diindium trioxide (#12) was studied in DFT (PBEsol), where its min. optical phonon freq. at Γ (imag. as negative) equals 43.99 cm-1.
Within PBEsol+DMFT, Rh3CuGa2 (P-3m1) is found to have a maximum PM-phase persistent d-shell moment of 0.080 μ_B, a highest instantaneous on-site magnetic moment of the d electrons of 1.176 μ_B and a mass enhancement factor of 1.128.
Within OFR2, SnCa₃Sr₃S₈ (#166) is found to have a m_h* (harmonic average over directions) of 0.616 m0.
Within DFT (r2SCAN), LaCu2Sn3 (P6/mmm) (on the lattice of LaCu2Ga3) is found to have a near-Fermi-level density of states (DOS, window half-width ≈ 0.2 eV) of 0.253 states/eV per atom.
ordered ZnZr₀.₅Ti₀.₅ (#99) was studied in DFT (r2SCAN), where its near-Fermi-level density of states (DOS, window half-width ≈ 0.2 eV) equals 0.768 states/eV per atom, its Fermi velocity averaged over the Fermi surface equals 3.031 10⁵ m/s, its directionally averaged bare plasma frequency equals 3.959 eV, its ħω_p,ab equals 4.436 eV, its Drude ħω_p (c-axis component) equals 2.768 eV and its orientation-averaged ρλ product equals 11.95 10⁻¹⁶ Ω m².
Zn₅MgSe₆ (#156) was studied in SOGGA, where its mean high-frequency relative permittivity equals 6.875, its long-wavelength index of refraction (isotropic average) equals 2.622 and its optical anisotropy Δn (n_e − n_o) equals -0.007.
pyrite-type tin(IV) oxide (+1% uniaxial deformation along [111]) was studied in DFT (PBEsol), where its min. optical phonon freq. at Γ (imag. as negative) equals 94.26 cm-1.
Within rVV10, silver tetrathiotungstate (#121) is found to have a mean atomic volume of 24.7 Å³ per atom.
TiHf₂GeC₄ (#156) was studied in DFT (r2SCAN), where its m_h* (harmonic average over directions) equals 1.331 m0.
AlLuCdSe₃Te (#1) was studied in optB86b-vdW, where its effective mass of electrons equals 0.22 m0.
Within WC, AlAuMg₄ (#97) is found to have a near-Fermi-level density of states (DOS, window half-width ≈ 0.2 eV) of 0.384 states/eV per atom.
ZnPbSeTe (#9) was studied in hybrid DFT (HSE06) (remark: doubtful: this method may have relaxed the cell to another structure than the given one), where its computed E_g^dir equals 1.933 eV and its m_h* (harmonic average over directions) equals 0.489 m0.
Sn2Si3 (Imm2) (on the lattice of Ge2Si3) was studied in DFT-LDA, where its computed bandgap energy equals 0.00 eV.
Zn₃BeTe₄ (#115) was studied in DFT (r2SCAN) (remark: without LO-TO splitting), where its maximum zone-center phonon frequency (no LO-TO splitting) equals 455 cm-1.
ZnPdLaSi₂ (#119) was studied in hybrid DFT (HSE06), where its near-Fermi-level density of states (DOS, window half-width ≈ 0.2 eV) equals 0.191 states/eV per atom, its isotropic shear modulus μ (Hill approximation) equals 68.16 GPa, its Hill-averaged Young's modulus equals 169.9 GPa, its elastic constant C11 equals 187.1 GPa, its elastic constant C12 equals 58.43 GPa and its elastic constant C13 equals 80.34 GPa.
Pt₂PdTeS₄Se (#1) was studied in rVV10, where its near-Fermi-level density of states (DOS, window half-width ≈ 0.4 eV) equals 0.333 states/eV per atom, its isotropic shear modulus μ (Hill approximation) equals 30.94 GPa, its Hill-averaged Young's modulus equals 78.05 GPa, its highest zone-center phonon frequency of the computed cell equals 299.2 cm-1, its mixing enthalpy with respect to R3 Pt₃TeS₄Se and R3 Pd₃TeS₄Se equals 3.198 meV atom⁻¹ and its polycrystalline Poisson's ratio ν (Hill average) equals 0.261.
Within PET-OMAD-S (machine-learned potential), CuCo₂Nb (#225) (+0.75% (001) biaxial strain) (remark: without LO-TO splitting) is found to have a maximum zone-center phonon frequency (no LO-TO splitting) of 240 cm-1.
ordered Ga₀.₈Al₀.₂P₀.₆As₀.₄ (#44) was studied in DFT (PBEsol), where its compression modulus equals 79 GPa.
Within PET-OMat-S (machine-learned potential), wurtzite AlP (P63mc) is found to have a formation energy per atom of -0.63 eV atom⁻¹. In experiments on AlP (zincblende, F-43m), the formation enthalpy is -164.4 kJ/mol (298.15 K).
Within DFT (r2SCAN), NbTa₂AsP₂ (#38) (uniaxial [001] strain of -3%, laterally clamped) is found to have a min. optical phonon freq. at Γ (imag. as negative) of 140.2 cm-1.
V5Pt (Cmmm) (on the lattice of Ta5Pt) was studied in DFT (PBEsol), where its near-Fermi-level density of states (DOS, window half-width ≈ 0.2 eV) equals 1.399 states/eV per atom, its spin polarisation in the vicinity of the Fermi level equals 12.92 % and its maximum atom-resolved spin moment equals 0.785 μ_B.
Within optB88-vdW, Rb2SeBr4 (I4/mmm) (remark: without LO-TO splitting) is found to have a maximum zone-center phonon frequency (no LO-TO splitting) of 167 cm-1.
SnSr₂I₆ (#12) was studied in MS2 (remark: doubtful: it includes the strain energy of another functional's geometry), where its formation energy per atom equals -1.47 eV atom⁻¹.
InKS₂ (#119) was studied in DFT (r2SCAN), where its formation energy per atom equals -1.13 eV atom⁻¹.